Calculations on a C-on-Si substitution complexed with a P-on-Si substitution in β-trisilicon tetranitride with HSE yield a binding energy for EF at the VBM (positive if bound) of -0.10 eV, a binding energy for EF at midgap (positive if bound) of 0.35 eV and a binding energy for neutral defects (positive if bound) of 2.01 eV. With DD-RSH-CAM, we obtain for interstitial Ru in tetragonal PbTiO3 in P4mm (remark: further charges may be stable) a ZPL (e⁻ capture at q = +2) of 2.09 eV, a Franck–Condon shift for electron capture at charge +2 of 1.13 eV, a PL band maximum ħω_max for radiative capture of a CBM electron in charge state +2 of 0.96 eV and a PL FWHM (300 K, electron capture, initial charge +2) of 0.61 eV. Calculations on the (110) surface of orthorhombic K2Fe(SO4)F3 in No. 60 (half a layer of O termination above K, from the bulk band edges) with r2SCAN+U yield an ionization potential of 6.43 eV. Calculations on tetragonal CdZnS2 in No. 115 with r²SCAN yield an energy above the ground-state hull of 20 meV per atom, a cohesion energy of 2.99 eV/atom and a ρ of 4.50 g/cm^3.